Compound  Symmetry  System  Theory  Remark  Result
antifluorite magnesium plumbide  -  -  vdW-DF2  doubtful  electronic density of states near the Fermi level (within about 0.2 eV) 0.176 states/eV per atom
Ba1 Cr1 Sb2  I4/mmm  under 4 GPa pressure  PBE  -  electronic density of states near the Fermi level (within about 0.2 eV) 0.709 states/eV per atom; largest atomic spin magnetic moment 3.115 Bohr magnetons
Ti2Nb2VN5  I4mm  +2% biaxial strain in the (100) plane, other dimensions held  BLYP  -  electronic density of states near the Fermi level (within about 0.2 eV) 0.602 states/eV per atom; mean in-plane stress σ∥ (positive = tensile) 10.45 GPa
Ba2 O6 Ru1 Ti1  Fm-3m  -  PBEsol  -  electronic density of states near the Fermi level (within about 0.2 eV) 0.268 states/eV per atom; spin polarization near EF -59.95 %; G_VRH 105.6 GPa; aggregate Young's modulus Y (VRH) 266.2 GPa; C11 326.7 GPa; C12 114.4 GPa